At the r2SCAN meta-GGA level, a (010) slab of ScPdAu4 (thickness: approx. 9 Å, indexing: ordered cell, substitution: Cu for outermost Au) shows a D(E) averaged from about 0.2 eV below to about 0.2 eV above EF of 0.498 states/eV per atom.
At the MACE-MPA-0 (machine-learned potential) level, neutral Vac_C (site 1 of 2) in rhombohedral TiTaC (R3m) (relative to the pure elements, supercell of 24 atoms) shows an E_form of 2.51 eV.
At the r2SCAN meta-GGA level, the tetragonal NbNi (110) surface (P4/mmm) (film thickness 9.6 Å) shows a vacuum work function of 4.08 eV.
At the HISS level, the trigonal WCuAl (11-20) surface (P3_112) (film thickness 8.8 Å) shows a D(E) averaged from about 0.2 eV below to about 0.2 eV above EF of 0.443 states/eV per atom.
At the r2SCAN meta-GGA level, neutral H_i in tetragonal NpAsS (P4/nmm) (relative to the pure elements, supercell of 24 atoms) (remark: doubtful: it includes the strain energy of another functional's geometry) shows an E_form of 1.30 eV.
According to DFT-LDA, trigonal SnNbVS6 (P3m1) has a D(E) averaged from about 0.4 eV below to about 0.4 eV above EF of 0.489 states/eV per atom, an electron spin polarization in an energy window around EF of 32.72 % and a highest spin magnetic moment among all atomic sites of 0.995 Bohr magnetons.
According to GGA-PBEsol, the tetragonal GdFe2B2 (101) surface (I4/mmm) (film thickness 10.0 Å) has a mean NN distance of 2.119 Å, a height difference between the highest and lowest nuclei in the film of 8.682 Å and a minimum distance between any two atoms of 1.905 Å.
According to r2SCAN meta-GGA, the hexagonal NbPtGe (11-20) surface (P-6m2) (film thickness 8.6 Å) has a vacuum work function of 4.69 eV.